Simulation summary

Within PBEsol on HSE06 geometries, As on Si's site next to vanadium (V, which isn't a vacancy) on Si's site in 4H-SiC [P63mc] (4H polytype, charge 0, spin 1, on the hexagonal site of Si and the quasi-cubic site of Si, about Cs symmetry, nucleus: Si with 4 C at 1.85 to 1.91 Å, 3.01 Å from the atom with the most spin) (remark: the isotropic part lacks core polarization) is found to have an isotropic ²⁹Si hyperfine coupling a of -23.3 MHz and an axial ²⁹Si hyperfine coupling b (A∥ = a + 2b) of -0.88 MHz.